Formula	Symmetry	System	Functional	Computed smallest direct gap [eV]
Ge2SbAsTe5	P3m1	(0001) plane strained biaxially by +1%, remaining dimensions unchanged	GGA-PBE	0.344